Calculations on Sc₄PSeS₂ (space group P2/m) (under biaxial strain of +1% in the (100) plane) with DFT (r2SCAN) yield a mean density of states in a window of roughly ±0.2 eV centred on EF of 0.441 states/eV per atom, an E(ε) − E(0) of 1.790 meV/atom and a direction-averaged in-plane stress σip (positive for tension) of 1.639 GPa.
Calculations on Zr₂Al₃ intermetallic (space group Fdd2) with HSE12s yield a mean density of states in a window of roughly ±0.2 eV centred on EF of 0.425 states/eV per atom.
With DFT (PBEsol), we obtain for Nb₃MoRu₂ intermetallic (space group P4/mmm) ([001] axis strained uniaxially by +0.75%) (remark: doubtful: the k-mesh, or the interpolation on it, may be too coarse) a mean density of states in a window of roughly ±0.2 eV centred on EF of 0.784 states/eV per atom.
Calculations on NbW₃Mo intermetallic (space group Fmm2) with OFR2 yield a mean density of states in a window of roughly ±0.2 eV centred on EF of 0.443 states/eV per atom.
With DFT (PBEsol), we obtain for U₂Ta intermetallic (space group I4/mmm) a mean density of states in a window of roughly ±0.2 eV centred on EF of 2.208 states/eV per atom and a ⟨vF⟩ of 2.143 10⁵ m/s.
With hybrid DFT (HSE06), we obtain for PdS2 (space group Pnnm) a mean density of states in a window of roughly ±0.2 eV centred on EF of 0.368 states/eV per atom.
With LAK, we obtain for ordered Mo₁.₅W₁.₅Si (space group R32) (under biaxial strain of -1% in the (0001) plane) (remark: doubtful) a mean density of states in a window of roughly ±0.2 eV centred on EF of 0.414 states/eV per atom.
Calculations on Ba₂Mg₄GaSn₃ intermetallic (space group P-4m2) ([001] axis strained uniaxially by +1.5%) with DFT (LDA) yield a mean density of states in a window of roughly ±0.2 eV centred on EF of 0.376 states/eV per atom.
Calculations on the strontium nickel antimonide Sr₂Ni₃Sb₄ (space group P-4m2) with hybrid DFT (HSE06) yield a mean density of states in a window of roughly ±0.2 eV centred on EF of 0.368 states/eV per atom.
Calculations on the scandium palladium germanide ScPd₆Ge₂ (space group P-62m) with DFT (PBEsol) yield a mean density of states in a window of roughly ±0.2 eV centred on EF of 0.320 states/eV per atom, a modulus of rigidity (Hill average) of 45.57 GPa, an E_VRH of 125.0 GPa, an elastic constant C11 of 243.2 GPa, an elastic constant C12 of 154.8 GPa and an elastic constant C13 of 132.2 GPa.
With DFT (r2SCAN), we obtain for MgSc3S (space group Cmmm) a mean density of states in a window of roughly ±0.2 eV centred on EF of 0.626 states/eV per atom.
Calculations on La2GaTe (space group R-3m) with hybrid DFT (HSE06) yield a mean density of states in a window of roughly ±0.2 eV centred on EF of 0.426 states/eV per atom, a ⟨vF⟩ of 5.265 10⁵ m/s, a modulus of rigidity (Hill average) of 24.62 GPa, an E_VRH of 63.90 GPa, an energy relative to the Cmcm phase of 70.24 meV/atom and a Poisson's ratio (Hill) of 0.298.
With DFT (r2SCAN), we obtain for Bi-IV (space group Cmce) ([001] axis strained uniaxially by +4.5%) (remark: doubtful) a mean density of states in a window of roughly ±0.2 eV centred on EF of 0.573 states/eV per atom.
With DFT (PBEsol), we obtain for TiAgAl intermetallic (space group P6₃/mmc) a mean density of states in a window of roughly ±0.2 eV centred on EF of 0.936 states/eV per atom, a modulus of rigidity (Hill average) of 59.73 GPa, an E_VRH of 154.2 GPa, an elastic constant C11 of 228.9 GPa, an elastic constant C12 of 91.52 GPa and an elastic constant C13 of 74.62 GPa.
Calculations on Ta3W2Mo4 (space group P-3m1) with hybrid DFT (HSE06) (remark: doubtful) yield a mean density of states in a window of roughly ±0.2 eV centred on EF of 0.350 states/eV per atom.
With DFT (PBEsol), we obtain for Hf3Sn (space group P63/mmc) a mean density of states in a window of roughly ±0.2 eV centred on EF of 0.736 states/eV per atom.
Calculations on ScTaCo4Ga2 (space group P-6m2) with DFT (r2SCAN) yield a mean density of states in a window of roughly ±0.2 eV centred on EF of 0.759 states/eV per atom, a spin polarization near the Fermi level of -20.17 % and a maximum local spin moment of 1.260 μB.
With r2SCAN+rVV10, we obtain for Zr₆RuRh intermetallic (space group I4/mmm) (under biaxial strain of -3.6% in the (001) plane) a mean density of states in a window of roughly ±0.2 eV centred on EF of 0.920 states/eV per atom, an E(ε) − E(0) of 31.75 meV/atom and a direction-averaged in-plane stress σip (positive for tension) of -6.636 GPa.
With DFT (LDA), we obtain for GeH4 (space group Pmma) a mean density of states in a window of roughly ±0.2 eV centred on EF of 0.144 states/eV per atom.
Calculations on ordered Hf₁.₅Ti₁.₅Ir (space group R32) with OFR2 yield a mean density of states in a window of roughly ±0.2 eV centred on EF of 1.202 states/eV per atom.
Calculations on Ta₅Cu intermetallic (space group C2/m) (cell parameters taken from Mo₅Cu) with hybrid DFT (HSE06) yield a mean density of states in a window of roughly ±0.2 eV centred on EF of 0.661 states/eV per atom.
Calculations on CaPt6B2 (space group P6/mmm) (at 1.5 GPa) with PBEsol+SOC yield a mean density of states in a window of roughly ±0.2 eV centred on EF of 0.309 states/eV per atom.
With hybrid DFT (HSE06), we obtain for VPd₆Au₂ intermetallic (space group C2/m) (sheared by +4.5% between the [001] and [010] axes) a mean density of states in a window of roughly ±0.2 eV centred on EF of 0.373 states/eV per atom, a spin polarization near the Fermi level of 20.94 % and a maximum local spin moment of 2.046 μB.
Calculations on InGa₃As₃Bi (space group R3m) with WC yield a mean density of states in a window of roughly ±0.2 eV centred on EF of 0.158 states/eV per atom.